CoNiCu2 (space group R-3m), (11-20) surface, 6.2 Å film by r2SCAN meta-GGA → magnetic moment per atom 0.60 μB/atom
MoTe2 (space group P-6m2), sheet, 2 layers by LAK (remark: doubtful) → hole eff. mass (directional harmonic avg.) 0.621 m₀
Ce1 In8 Pd2 (space group C2/m, No. 12) by PET-OMat-S (machine-learned potential) → B0 57 GPa
ordered Mg0.5Cd0.5Te (space group R3m, No. 160), (11-20) facet, 9.2 Å thick layer by mBEEF (remark: doubtful: it includes the strain energy of another functional's geometry) → γ_surf 0.29 J/m²
Ir2 Si1 (space group Pnma, No. 62), (100) facet, 7.9 Å thick layer by HSEsol → computed Eg 0.00 eV
Ca3 Ga2 Ge2 (space group Immm, No. 71), (100) facet, 10.1 Å thick layer by DFT (PBEsol) → WF 3.79 eV
Mo3 Nb1 Se8 (space group P-6m2, No. 187), neutral Mo vacancy (site 1 of 2), 36-atom supercell by DFT-LDA → DOS within ~0.4 eV of EF 0.469 states/eV per atom
B1 Ru3 (space group Cmcm, No. 63), (110) facet, 8.0 Å thick layer by DFT (PBEsol) → DOS within ~0.2 eV of EF 1.069 states/eV per atom
Fe2 Mo1 (space group P6_3/mmc, No. 194) by vdW-DF2 → magnetic moment per atom 0.39 μB/atom
Ag1 Ba1 Mg2 Zn1 (space group I4mm, No. 107), (100) facet, 6.8 Å thick layer by optB86b-vdW (remark: doubtful) → DOS within ~0.2 eV of EF 0.764 states/eV per atom
Ge13Si3 (space group R3m), Al substituting for Ge (site 9 of 13), 1 in 39 by HSE06 hybrid DFT (remark: doubtful) → computed maximum gap around the Fermi energy 0.679 eV
ordered PbSe0.75Te0.25 (space group I4/mmm, No. 139), neutral Se vacancy (site 2 of 2), pure-element reservoirs, 32-atom supercell by DFT (PBEsol) → formation energy E_f 2.26 eV
Fe2TlS2 (space group I4/mmm), Ni substituting for Fe, 1 in 10 by MS0 → DOS within ~0.4 eV of EF 0.603 states/eV per atom
Rb3KC4O4 (space group Amm2) by HSE06 hybrid DFT → formation energy -0.85 eV atom⁻¹
MgCdHg2Se4 (space group P3m1), neutral Mg vacancy, 32-atom cell, from the pure elements by r2SCAN meta-GGA → formation energy E_f 5.06 eV
NbVS5 (space group P21/m) by r²SCAN+D3(BJ) → DOS within ~0.4 eV of EF 0.378 states/eV per atom
Al10 Co4 Ir1 Ni3 Pt2 (space group Cm, No. 8) by MACE-MPA-0 (machine-learned potential) → volume per atom 12.6 Å3/atom
Ni3 Pt5 Si4 (space group I-42m, No. 121) by DFT (PBEsol) → B0 213 GPa
Mo1 Se4 Ta1, Sb at the Se position (next to 3 Ta) in a sheet, 1 out of 24 by HSE06 hybrid DFT (remark: doubtful: it includes the strain energy of another functional's geometry) → energy of substitution 2.51 eV
YPdBC, (100) film, about 9 Å thick (on the ordered crystal's own axes), with Rh for the outermost Pd by r2SCAN meta-GGA → DOS within ~0.2 eV of EF 0.275 states/eV per atom
cubic Na3PSe4 (space group I-43m, No. 217), Te at the Se position, 1 out of 16 by DFT (PBEsol) → energy of substitution 0.61 eV
Ti2Pd2Sn (space group R-3m), (10-11) surface, 11.1 Å film by r2SCAN meta-GGA → WF 3.93 eV
Si3 Ta5 (space group Fmmm, No. 69), In at the Si position (10-fold site), 1 out of 12 by r2SCAN meta-GGA → lattice constant a 9.293 Å, b 9.293 Å, unit-cell edge length c 11.90 Å, avg. dopant–NN distance (10 neighbors) 2.855 Å, lattice volume change on a per-atom basis 1.662 %
Mn1 Ni5 Zn6 (space group Immm, No. 71), (001) facet, 5.6 Å thick layer by HSE06 hybrid DFT → WF 4.36 eV
Br5 Cd1 Cs3 (space group I4/mcm, No. 140), Al at the Cd position, 1 out of 4 by HSE06 hybrid DFT → energy of substitution 1.15 eV
Ge6 Nb2 Ti1 (space group C222, No. 21) by HISS → DOS within ~0.4 eV of EF 0.238 states/eV per atom
ordered Fe3Ga0.5Al0.5 (space group P4/mmm, No. 123) by r2SCAN meta-GGA → lattice constant a 3.644 Å, unit-cell edge length c 7.279 Å
Au3Ag2Zn2 (space group C2/m), Cu substituting for Zn, 1 in 8 by HSE06 hybrid DFT → DOS within ~0.4 eV of EF 0.215 states/eV per atom
B2 Ba2 Co1 O6 (space group C2/m, No. 12), (100) facet, 12.5 Å thick layer by DFT (PBEsol) (remark: not the ground state) → magnetic moment per atom 0.27 μB/atom
Au3 Ba4, slab cut parallel to the (10-11) plane, ≈9 Å thick, Ba → Ca substitution at the outermost Ba sites by BLYP → WF 1.21 eV
F6 La1 Na1 Rb2 (space group I4/m, No. 87), (100) facet, 12.7 Å thick layer by HISS → conduction band minimum below the vacuum level 1.09 eV
SrLu2O4 (space group Cmcm), Ca substituting for Sr, 1 in 4 by mBEEF (remark: doubtful: it includes the strain energy of another functional's geometry) → energy of substitution -0.13 eV